Simulation summary

crystal	system	theory	remark	result
(111) face of bare aluminum	ordered monolayer of the sulfonic acid C18H38O3S (R-SO3H → RSO3* + ½ H2, R = octadecyl)	optB88-vdW on rev-vdW-DF2 geometries	not checked against measurements; a thicker slab binds a little more weakly; a small difference, which magnifies errors	ΔE per added molecule (3.63 → 4.15 molecules/nm², ΔE < 0 favorable) -3.9 eV; ΔE per added molecule (4.15 → 4.84 molecules/nm², ΔE < 0 favorable) -3.6 eV
bare w-ZnO(10-10)	ordered monolayer of the phosphonic acid C11H25O3P (R-PO(OH)2 → RPO3H* + H*, R = undecyl, H* on a surface anion)	optB88-vdW on rev-vdW-DF2 geometries	not checked against measurements; a small difference, which magnifies errors; at one density or more, a proton has passed between the heads, so the equation gives their average form	ΔE per added molecule (2.98 → 3.98 molecules/nm², ΔE < 0 favorable) -3.4 eV
(111) face of bare nickel	ordered monolayer of the carboxylic acid C7HF5O2 (R-COOH → RCOO* + ½ H2, R = pentafluorophenyl)	optB88-vdW on rev-vdW-DF2 geometries	not checked against measurements; a small difference, which magnifies errors	ΔE per added molecule (2.75 → 3.21 molecules/nm², ΔE < 0 favorable) -2.7 eV; ΔE per added molecule (3.21 → 3.85 molecules/nm², ΔE < 0 favorable) -2.1 eV
bare AlN(10-10)	ordered monolayer of the thiol C2H6S (R-SH → RS* + H*, R = ethyl, H* on a surface anion)	r2SCAN+rVV10 on rev-vdW-DF2 geometries	not checked against measurements; a small difference, which magnifies errors	ΔE per added molecule (2.59 → 3.24 molecules/nm², ΔE < 0 favorable) -3.4 eV; ΔE per added molecule (3.24 → 4.32 molecules/nm², ΔE < 0 favorable) -3.0 eV
bare tetragonal SrTiO3(001), SrO-ended	ordered monolayer of the phosphonic acid C4H11O3P (R-PO(OH)2 → RPO3H* + H*, R = butyl, H* on a surface anion)	r2SCAN+rVV10 on rev-vdW-DF2 geometries	not checked against measurements; a small difference, which magnifies errors; at one density or more, protons moved, so the layer isn't quite the equation's product	ΔE per added molecule (3.30 → 4.95 molecules/nm², ΔE < 0 favorable) -2.6 eV
clean monoclinic ZrO2(001)	ordered monolayer of the amine C6H7N (R-NH2 → RNH2*, R = phenyl)	BEEF-vdW on rev-vdW-DF2 geometries	not checked against measurements; the surface may rebuild to a lower form; a small difference, which magnifies errors; at one density or more, includes a rearrangement of the surface	ΔE per added molecule (2.48 → 3.73 molecules/nm², ΔE < 0 favorable) -1.1 eV
bare TiO2(110) in the rutile structure	ordered monolayer of the phosphonic acid C4H11O3P (R-PO(OH)2 → RPO3H* + H*, R = butyl, H* on a surface anion)	r2SCAN+rVV10 on rev-vdW-DF2 geometries	not checked against measurements; sensitive to the slab's thickness; a small difference, which magnifies errors; at one density or more, not every molecule is bonded to the surface; at one density or more, protons moved, so the layer isn't quite the equation's product	ΔE per added molecule (3.49 → 5.23 molecules/nm², ΔE < 0 favorable) -1.3 eV
bare SnO2(110) in the rutile structure	ordered monolayer of C6H6O (R-OH → RO* + H*, R = phenyl, H* on a surface anion)	rev-vdW-DF2	not checked against measurements; sensitive to the slab's thickness; a small difference, which magnifies errors	ΔE per added molecule (2.33 → 3.11 molecules/nm², ΔE < 0 favorable) -1.3 eV; ΔE per added molecule (3.11 → 4.66 molecules/nm², ΔE < 0 favorable) -1.1 eV